{"compound": "an O vacancy in amorphous In-Ga-Zn oxide (In:Ga:Zn = 1:2:1)", "system": "171-atom sample no. 3", "method": "r2SCAN + transition-state theory", "remark": "a learned potential made the glass; not checked against measurements; corrected for the glass's own relaxation", "trap-limited defect diffusivity at 100 °C as log10(D in cm²/s), E_F at the CBM, trapping in charge state 0": -21.9, "trap-limited defect diffusivity at 200 °C as log10(D in cm²/s), E_F at the CBM, trapping in charge state 0": -17.6, "trap-limited defect diffusivity at 300 °C as log10(D in cm²/s), E_F at the CBM, trapping in charge state 0": -14.7, "trap-limited defect diffusivity at 400 °C as log10(D in cm²/s), E_F at the CBM, trapping in charge state 0": -12.7}
{"compound": "magnesium- and hafnium-codoped wurtzite AlN, with 8.33% and 8.33% of cation sites occupied, respectively", "system": "(0001) growth plane, -2% biaxial strain, disorder represented by a single quasi-random Al40Mg4Hf4N48 supercell", "method": "PBEsol", "remark": "not checked against measurements", "√(C_33^D/ρ) [km s⁻¹]": 9.27}